DFT results

Ga1 N4 P1 Zn2 (space group I4̄) by PBEsol => minimum optical phonon frequency ω_min at the Γ point (imaginary modes negative) 169.3 cm⁻¹, ⟨ε_∞⟩ 5.526, long-wavelength refractive index n_∞ averaged over polarisation directions 2.351, birefringence (n_e − n_o) -0.013
Ag1 Mg1 Rb1 Te2 (space group I4̄m2) by PBEsol (remark: doubtful: two programs disagree under PBEsol) => harmonic mean of the directional hole effective masses 0.872 m₀
C3 Nb1 Si2 (space group P3m1) by optB88-vdW => mean atomic volume 11.9 Å^3/atom
ThNBr (space group P4/nmm), -1.5% biaxial strain in the (001) plane by r²SCAN => lattice parameter a 4.010 Å, lattice constant c 8.516 Å, density 7.903 g/cm³, mean NN distance 2.661 Å, distance from nitrogen to the closest atom in its first coordination shell 2.327 Å, longest center-to-vertex distance in the N coordination polyhedron 2.327 Å [expt.: unstrained ThNBr (PbFCl type, P4/nmm): a = 4.11, c = 7.468 Å]
Hf2VCN2 (space group Cm), on the lattice of Nb2VCN2 by LDA => D(E) averaged from about 0.2 eV below to about 0.2 eV above E_F 0.667 states/eV per atom
Li1 Na1 O4 Te1 (space group I4̄), +0.8% uniaxial strain along [110] by PET-OMAD-S (machine-learned potential) => minimum optical phonon frequency ω_min at the Γ point (imaginary modes negative) 143.8 cm⁻¹
Pt3 V1 (space group Pm3̄m), +3% uniaxial strain along [001] by HISS => minimum optical phonon frequency ω_min at the Γ point (imaginary modes negative) 114.1 cm⁻¹
MAX-phase V₂CGe by PBEsol => computed electronic band gap 0.00 eV [expt.: band gap = 0 eV (MAX phase, a metal, no gap)]